DFT results

## ligand-exchange intermediate for RhF₆(g) + Al(C₂H₅)₃(g) → Rh(C₂H₅)F₅(g) + Al(C₂H₅)₂F(g), quartet, whose only reacting bonds are the old Rh-F and the new Al-F, off the path
ωB97X-D3(BJ) results
Rh-F distance (bond that the reaction breaks): 2.12 Å
Rh-F Mayer bond order (bond that the reaction breaks): 0.34
Al-C distance (bond that the reaction breaks): 2.56 Å
Al-C Mayer bond order (bond that the reaction breaks): 0.36
Rh-C distance (bond that the reaction forms): 4.30 Å
Rh-C Mayer bond order (bond that the reaction forms): 0.00